* AuCuSi₂Y(100) surface [I4̄m2, no. 119], thickness t = 6.1 Å: HSEsol (remark: doubtful: it includes the strain energy of another functional's geometry) γ_surf 1.7 J/m²
* RhSn [P63/mmc], (10-10) surface, 10.1 Å film: DFT-PBEsol γ_surf 1.3 J/m²
* Al₂NiTi [P4/mmm, no. 123]: MS1 average DOS within approximately ±0.2 eV of the Fermi level 0.452 states/eV per atom, mean Fermi speed 4.211 10⁵ m/s
* BeHgS₂(112̄0) surface [R3m, no. 160], thickness t = 5.6 Å: DFT-HSE06 computed Eg^dir 2.812 eV
* AuCaInMg(110) surface [Cmc2₁, no. 36], thickness t = 8.2 Å: DFT (LDA) (remark: doubtful) average DOS within approximately ±0.2 eV of the Fermi level 0.559 states/eV per atom
* Rh6Zn5B [Immm]: DFT-HSE06 average DOS within approximately ±0.4 eV of the Fermi level 0.341 states/eV per atom
* CrMo₂N₄Ru(101̄0) surface [P3̄m1, no. 164], thickness t = 4.9 Å: DFT-r2SCAN (remark: doubtful: the reference from which the result counts may be unsound) γ_surf 1.4 J/m²
* LaPt₃Sn [P2, no. 3]: SCAN+rVV10 average DOS within approximately ±0.4 eV of the Fermi level 0.390 states/eV per atom